Simulation summary

Ag7Cu (P4/mmm)
functional: GGA-PBEsol
density of electronic states g(E) within roughly 0.2 eV on either side of the Fermi level: 0.266 states/eV per atom

La2AsSb (P63/mmc), neutral Sb monovacancy, supercell of 32 atoms
functional: r2SCAN+D3(BJ)-ATM
density of electronic states g(E) within roughly 0.4 eV on either side of the Fermi level: 0.370 states/eV per atom

TiPdP, slab model of the (001) surface, ca. 11 Å thick, in the ordered crystal's own setting
functional: HSE
work function φ: 3.8 eV

MnPd5 (C2/m)
functional: PET-OMat-S (machine-learned potential)
remark: not the ground state
atomic volume: 15 Å3/atom

Zr6CoCl15 (Im-3m), neutral Cu at an interstitial site, supercell of 44 atoms
functional: GGA-PBEsol
remark: doubtful
total magnetic moment per cell: 0.352 μB
largest local spin magnetic moment μ_spin: 0.143 μB

CoPSe (P213), neutral Se vacancy, 48-atom cell
functional: r²SCAN
average nearest-neighbor outward relaxation at the defect site: -0.029 Å
maximum change in position of a host atom: 0.275 Å

Pd2InSb (P-6m2), Si substituting for Sb, 1 in 8
functional: HSE
substitutional energy: 0.5 eV

In3GaSe3S, neutral S on the In site (next to 1 Ga and 3 Se) in a sheet, supercell of 32 atoms
functional: r²SCAN
total magnetic moment per cell: 1 μB
largest local spin magnetic moment μ_spin: 0.497 μB

Sb2Se2Te (R-3m), Hf substituting for Sb, 1-in-14 replacement
functional: r2SCAN+D3(BJ)
a-axis lattice constant: 4.134 Å
unit cell dimension c: 29.40 Å
average nearest-neighbor distance at the 6-coordinate dopant site: 2.800 Å
ΔV/V (per-atom volumes): -0.121 %

Pd7InSb2 (I4/mmm), (100) slab, 6.0 Å slab
functional: r²SCAN
density of electronic states g(E) within roughly 0.2 eV on either side of the Fermi level: 0.386 states/eV per atom

Ta2WTiC4 (I-4m2)
functional: GGA-PBEsol
C33: 774.1 GPa
C44: 185.4 GPa
VRH Poisson's ratio: 0.222
polycrystalline longitudinal elastic wave velocity vl: 7.152 km s⁻¹
transverse wave speed cT in a polycrystalline solid: 4.276 km s⁻¹
Debye temperature (elastic): 643.6 K

Mo2Ga2C (P63/mmc), Li substituting for Ga, 1-in-16 replacement
functional: HSE12s
density of electronic states g(E) within roughly 0.4 eV on either side of the Fermi level: 0.369 states/eV per atom

Sr2Ga2TaNbO10 (P-1)
functional: HSE
atomic volume: 14 Å3/atom

Sr6RhSb2 (P-62m)
functional: HSE
density of electronic states g(E) within roughly 0.2 eV on either side of the Fermi level: 0.647 states/eV per atom

CaIr2B2, slab model of the (010) surface, ≈9-Å-thick layer
functional: HSE
computed VBM–CBM gap: 0.0 eV

Fe6ZrGe4 (R-3m)
functional: GGA-PBEsol
remark: not the ground state
C13: 84.83 GPa
C33: 269.3 GPa
C44: 52.20 GPa
largest local spin magnetic moment μ_spin: 1.758 μB
VRH Poisson's ratio: 0.306
polycrystalline longitudinal elastic wave velocity vl: 5.549 km s⁻¹